Computed values

Crystal & Method & Shortest bond from adsorbate Rh to surface Al [Å] & Shortest bond from adsorbate Rh to surface Rh [Å] & Shortest bond from adsorbate Cl to surface Rh [Å] & Shortest bond from adsorbate H to surface Rh [Å] & Longest Rh-Cl bond length within the adsorbate [Å] & Rh-H bond length within the adsorbate [Å] \\
\hline
adsorbed RhHCl$_{2}$ on Al/Rh-terminated RhAl(110) & rev-vdW-DF2 & 2.27 & 2.86 & 2.52 & 1.86 & 2.54 & 1.68 \\